DFT results

Ag2BiGaS4 [I-4] by EV93 -> hole mass (harmonic mean over directions) 0.822 m_e
LiAg3TiSeS3 [No. 160] by r2SCAN -> hole mass (harmonic mean over directions) 0.669 m_e, highest zone-centre vibration of the computed cell 359.9 cm⁻¹
Mg2HgZnTeSe3 [No. 25] by r²SCAN+D3(BJ) (remark: doubtful) -> hole mass (harmonic mean over directions) 0.327 m_e
MgPb2SSe2 [No. 164] by PBEsol -> hole mass (harmonic mean over directions) 0.163 m_e, shear modulus (Hill average) 30.19 GPa, Young's modulus (Hill average) 77.49 GPa, elastic constant C11 94.09 GPa, elastic constant C12 37.50 GPa